compound & symmetry & theory & remark & E$_f$ [eV/atom] \\
\hline
ordered Ta$_{0.5}$Nb$_{0.5}$C & P$\bar{6}$m2 & PBEsol & - & -0.45 \\
NbMn2Al & Fm-3m & PBE & - & -0.28 \\
ordered In$_{0.8}$Ga$_{0.2}$Sb & R3m & PBE & - & -0.12 \\
1T-CrTe2 & P-3m1 & PET-OMat-S (machine-learned potential) & doubtful: it includes the strain energy of another functional's geometry & -0.19 \\